Simulation summary

Formula & Space group & System & Functional & Elastic strain energy [meV per atom] & Average of the two in-plane principal stresses (tension taken as positive) [GPa] \\
\hline
Y2Sc3N5 & R-3m, #166 & +1% biaxial strain in the (0001) plane & LDA & 3.239 & 4.358 \\